H-decorated O vacancy near the interface of amorphous SiO₂ on amorphous InGaZnO₄ (interface model 2), 1.8 Å into the amorphous SiO2 from interface 2 by HISS (remark: one site in one model; shallow levels aren't counted; the passivant doesn't stay bonded at the defect; includes a wider rearrangement of the stack; its depth differs with its charge) -> q(EF = E_VBM), a-InGaZnO₄ 3 e, stable defect charge for the Fermi level at the bottom of the conduction band of amorphous InGaZnO₄ 1 e
near-interface O vacancy with 2 N substituted for 2 O beside it, for amorphous Al₂O₃ on amorphous InGaZnO₄, 5.1 Å into the amorphous Al2O3 from interface 1 by HISS (remark: one site in one model; shallow levels aren't counted; the defect moves or rebonds away from this site; includes a wider rearrangement of the stack) -> q(EF = E_VBM), a-InGaZnO₄ 4 e, stable defect charge for the Fermi level at the bottom of the conduction band of amorphous InGaZnO₄ 0.00 e